Simulation summary

crystal; system; theory; remark; result
interstitial vanadium inside the layer in free-standing monolayer 2H-MoSe2; -; HSE06; such values missed their lab check; "transition level ε(1+/0) measured from the VBM 0.97 eV; transition level ε(1+/0) measured down from the CBM 1.00 eV; CTL (+1/0) w.r.t. vacuum -4.75 eV"
Ruddlesden-Popper phase Ba3Zr2O7; (001) film at -2% biaxial strain, space group Ccce, the ideal Ruddlesden-Popper cell's axes a ≤ b, single domain at 0 K and fixed strain; LDA; not checked against measurements; "effective out-of-plane k value over ±1 MV/cm 24.7; electric-field-induced polarisation normal to the film plane at 1 MV/cm 2.10 μC cm⁻²; energy density ∫E dP on charging to 1 MV/cm along the surface normal 1.05 J/cm³"
gas-phase dissociative ionization e⁻ + Sn(O)Me → SnMe⁺ + O + 2 e⁻; -; ωB97M-V//ωB97X-D3(BJ); not checked against measurements; thermochemical threshold at 0 K 10.33 eV
tetragonal (P42/nmc) ZrO2 with uncompensated vacancies on 3.12% of the O sites; clamped to the polar phase's (111) plane at 0% biaxial strain, in its own lowest orientation, Zr32O62 cell; r2SCAN+rVV10; not checked against measurements; "shortest axis of the pseudocubic unit cell 5.075 Å; b_pc (a_pc ≤ b_pc ≤ c_pc) 5.077 Å; max(a_pc, b_pc, c_pc) 5.205 Å"